Calculated properties

We ran r2SCAN+SOC on n-type conduction in cubic tricopper nitride (remark: The undoped crystal's own electrons and holes change the coefficient by 10 μV/K or more up to 10¹⁸ per cm³ at 300 K, up to 10¹⁹ at 600 K and up to 10²⁰ at 900 K, and the second set's often at heavier doping and lower temperature too. Those values hang on the gap, and on giving electrons and holes the same relaxation time. r2SCAN usually makes a gap too narrow. HSE06 gives these bands a gap of 0.76 eV) and found that its 300 K Seebeck coefficient when doped to 1e+18 carriers per cubic centimeter is -373 uV/K, its 300 K Seebeck coefficient when doped to 1e+19 carriers per cubic centimeter is -260 uV/K, its 300 K Seebeck coefficient when doped to 1e+20 carriers per cubic centimeter is -97 uV/K and its 300 K Seebeck coefficient when doped to 1e+21 carriers per cubic centimeter is -24 uV/K.
When n-type conduction in monoclinic lithium triniobate (No. 15) is calculated with r2SCAN+SOC, the 300 K Seebeck coefficient when doped to 1e+18 carriers per cubic centimeter is -620 uV/K, the 300 K Seebeck coefficient when doped to 1e+19 carriers per cubic centimeter is -422 uV/K, the 300 K Seebeck coefficient when doped to 1e+20 carriers per cubic centimeter is -230 uV/K and the 300 K Seebeck coefficient when doped to 1e+21 carriers per cubic centimeter is -71 uV/K.
When n-type conduction in triclinic AgZn3GaS5 (No. 1) is calculated with r2SCAN+SOC, the 300 K Seebeck coefficient when doped to 1e+18 carriers per cubic centimeter is -287 uV/K, the 300 K Seebeck coefficient when doped to 1e+19 carriers per cubic centimeter is -116 uV/K and the 300 K Seebeck coefficient when doped to 1e+20 carriers per cubic centimeter is -31 uV/K.
When holes in spinel Y2MgS4 is calculated with r2SCAN+SOC, the 300 K Seebeck coefficient when doped to 1e+18 carriers per cubic centimeter is 592 uV/K, the 300 K Seebeck coefficient when doped to 1e+19 carriers per cubic centimeter is 396 uV/K, the 300 K Seebeck coefficient when doped to 1e+20 carriers per cubic centimeter is 212 uV/K and the 300 K Seebeck coefficient when doped to 1e+21 carriers per cubic centimeter is 86 uV/K.